Computed values

Crystal & Space group & System & Method & Remark & Result & expt. \\
\hline
Ti4Al2CN & P-3m1 & - & r2SCAN meta-GGA & - & energy of formation -1.0 eV/atom & - \\
chalcopyrite MgGeAs2 & - & nickel incorporated on the germanium sublattice & r2SCAN, against HSE06's band edges & - & defect's donor level, below the conduction-band bottom 1.34 eV; defect's acceptor level, above the valence-band top 0.41 eV; defect's deepest level, from the nearer band edge 0.41 eV & - \\
Ti4SiN3 & P63/mmc & (20-23) facet & r2SCAN+rVV10 & - & surface energy 2.3 J/m2 & - \\
HgFe2O4 & Fd-3m & - & r2SCAN+U+rVV10 & - & volume 12 Å³/atom & - \\
NiZn4 & I4/m & - & r2SCAN meta-GGA & - & density 8.28 g/cm³; energy above competing phases 49 meV/atom; cohesive energy 2.25 eV/atom; states at Fermi level 0.23 per eV per atom & - \\
2H-SiC & - & - & HSE06 hybrid DFT & - & calculated least direct gap 5.06 eV; density 3.24 g/cm³; energy above competing phases -273 meV/atom & density 3.2 g/cm³ (2H wurtzite, single crystal, X-ray density, X-ray diffraction); SiC (cubic, F-43m): smallest direct gap 6.0 eV (300 K) \\
Y3ZnN & Pnma & - & r2SCAN meta-GGA & - & energy of formation -1.0 eV/atom & - \\
ScNbFe4 & F-43m & - & r2SCAN meta-GGA & - & calculated band gap 0.0 eV & - \\
ZrNbGe & I4/mmm & - & r2SCAN meta-GGA & - & volume 19 Å³/atom & - \\
matlockite-type SrBrF & P4/nmm & - & HSE06+D3 & - & net moment 0.0 μB/atom & - \\
La2(CN2)3 & C2/m & - & r2SCAN meta-GGA & - & electronic permittivity by r2SCAN 4.23 & - \\
Ag4GaIr3(SO4)8 & C2/m & - & HSE06 hybrid DFT & - & net moment 0.0 μB/atom & - \\
GdZnGaGe2 & P3m1 & - & r2SCAN meta-GGA & - & volume 21 Å³/atom & - \\
Bi2O2S & Pnnm & silicon incorporated on the bismuth sublattice & a hydrogen-like model (on r2SCAN's band mass) & a hydrogen-like estimate & defect's donor level, below the conduction-band bottom 0.00 eV & - \\
Sc3RuC4 & Immm & - & r2SCAN+rVV10 & - & energy of formation -0.6 eV/atom & - \\
Y3TaN4 & Cmmm & (010) facet & r2SCAN meta-GGA & - & surface energy 1.3 J/m2 & - \\